First-principles data

| Formula | Symmetry | System | Functional | Remark | Energy relative to the P21/m ordering [meV atom⁻¹] |
|---|---|---|---|---|---|
| PtSTe | Cm | - | MACE-MPA-0 (machine-learned potential) | doubtful: it includes the strain energy of another functional's geometry | 16.25 |
| BiSbSeTe2 | P2/m | - | PBE+D3 | - | 0.154 |
| ZrTa2C3 | C2/m | - | r2SCAN+SOC | doubtful: it includes the strain energy of another functional's geometry | 0.554 |
| Pt2SSe3 | Pm | - | vdW-DF-cx | - | 3.121 |
| Zr2TiN3 | C2/m | - | GGA-PBE | doubtful: it includes the strain energy of another functional's geometry | -3.506 |
| Sn2S3Se | P2/m | - | LDA | doubtful: it includes the strain energy of another functional's geometry | 1.111 |
| BiSbTe3 | R3m | R3m configuration, 33% heteroatomic pairs | PET-OMat-S+D3(BJ) (machine-learned potential) | - | 2.258 |
| Ta3VC4 | Cmmm | - | SevenNet-0 (machine-learned potential) | - | 16.26 |